compound; space group; case; functional; remark; result
the reaction Mo(CH2CHCH2)Cp(CO)2* → Mo(CH2CHCH2)Cp(CO)* + CO* on Mo(321) precovered with 6.6 CO per nm²; -; 1.67 nm² cell; harmonic transition-state theory on optB88-vdW//rev-vdW-DF2; "the same calculation in rev-vdW-DF2 missed its lab check on clean surfaces' barriers; an adsorbate's ring lies on the surface, and has nearly left its metal; the saddle has no imaginary mode on a rigid slab; the saddle is mainly another motion than the bond's breaking; may be too fast, as any rise to the separated fragments isn't counted"; "log10(k1/s⁻¹), forward step, T = 200 °C 10.7; log10(k1/s⁻¹), forward step, T = 300 °C 11.1; log10(k1/s⁻¹), forward step, T = 400 °C 11.4"
Hf-O bond breaking by H2O in the water-solvated Hf(OH)3-OHf(OH)3 cluster model of HfO2; -; model with 6 extra explicit waters, bond hydrolysis in pure water; ωB97M-V/C-PCM//B3LYP-D4; "this method missed its lab check; the metal has fewer neighbors than in many solids, so may react far more easily than its film; the metal may hold too few waters; ωB97M-V's barriers on metals are below measured ones; forms with a further bridge, which can be much lower, were left out"; "largest free energy barrier at 25 °C measured from the reactants or any preceding minimum 41.9 kJ mol⁻¹; base-10 logarithm of the per-bond Eyring rate (s⁻¹) in neat water at 25 °C 5.5"
Cu; Fm-3m; solute Ga on the (100) surface, unreconstructed, with the step along [011], on the vicinal (9 -1 1) surface with terraces 11.4 Å wide, one Ga per 7.6 Å of step; r2SCAN+rVV10 on rescaled PBEsol geometries; this method missed its lab check; "energetic preference for the best step site over the best terrace site (positive for accumulation at steps) 0.07 eV; change in step energy per unit length on moving Ga from the terrace to the step -9 meV/Å; log₁₀(θ_step/θ_terrace) for the most favorable step and terrace sites in the dilute Boltzmann limit at 25 °C 1.2; log₁₀(θ_step/θ_terrace) for the most favorable step and terrace sites in the dilute Boltzmann limit at 200 °C 0.8; log₁₀(θ_step/θ_terrace) for the most favorable step and terrace sites in the dilute Boltzmann limit at 400 °C 0.5"
ZrO2(-111) (monoclinic, clean surface); -; "C atom (in CH3S; bonded to 3 H and S) of reacted MeSH (split into CH3S (on Zr) and H (on O)), surface coverage 0.75 nm⁻²"; HSE06 ΔSCF on r2SCAN+rVV10 geometries; "not checked against measurements; other products may be lower"; core-level C 1s binding-energy shift (relative to C bonded to 3 H and S in gaseous MeSH) -1.51 eV
fluorinated α-Al2O3(1-102), with 8.2 terminal F and 8.2 bridging F per nm²; -; etch step *AlF + *O + HF(g) + HF(g) → *AlF-F + *O-H + HF(g), where F is shared with Al (HF splitting its H-F bond over AlF and O, with a second HF as the proton's relay), at a site with one Al that starts bonded to O at 1.83, O at 1.85, O at 1.88, O at 1.94, O at 2.00 and F at 1.93 Å, 1.22 nm² cell; HSE06-D3(BJ)//r2SCAN+rVV10; "not checked against measurements; a barrierless path may exist; a higher saddle may lie on the way; the barrier may be largely the molecule's release from another site; the saddle covers only a later part of the step; the surface is metastable, as it has a lower form"; "ΔE‡ relative to the adsorbed reactants 2.61 eV; barrier height relative to the separated reactants 0.58 eV"
pseudomorphic Si0.5Ge0.5/Si(001); -; "Si atom (bonded to 2 Si at 2.36 Å and 1 Ge at 2.47 Å; 2.1 Å from the defect's centre; 0.7 Å into the Si from the interface) at a Ge vacancy (charge -1; spin moment 1 μB; 0.7 Å into the Si0.5Ge0.5 from the interface) in a stack"; r2SCAN ΔSCF on HSE06 geometries; "atoms' shifts narrowly missed their lab check; one small model of the interface; the mean of any spin-split line; includes a wider rearrangement of the stack; atoms move off their sites; the frozen core made Si's shifts 12% too large in test molecules"; defect-induced shift in the Si 2p binding energy of the same atom -0.92 eV
SiO2 film on (1-100)-oriented 4H-SiC; -; "O atom (bonded to 1 C at 1.18 Å; bonded to the added C; 2.0 Å into the amorphous SiO2 from the interface) at interstitial C (charge -1; spin moment 1 μB; 1.1 Å into the amorphous SiO2 from the interface) in a stack"; PBEsol ΔSCF on HSE06 geometries; "atoms' shifts narrowly missed their lab check; one small model of the interface; the mean of any spin-split line; includes a wider rearrangement of the stack; atoms move off their sites"; defect-induced shift in the O 1s binding energy of the same atom -0.24 eV
aqueous conversion of [Hf(C5H9NO2)(OH)4(H2O)] (octahedral, singlet, ligand bound by 1 carboxyl O, protonated at amine N) to [Hf(C5H8NO2)(OH)3(H2O)] (octahedral, singlet, ligand bound by 1 amine N and 1 carboxyl O); -; "balanced by liquid water; ligand, in any protonation state: L-prolinate"; r2SCAN-D4/SMD//B3LYP-D4 with no outer waters; not checked against measurements; change in standard Gibbs free energy at 25 °C -3.9 kJ mol⁻¹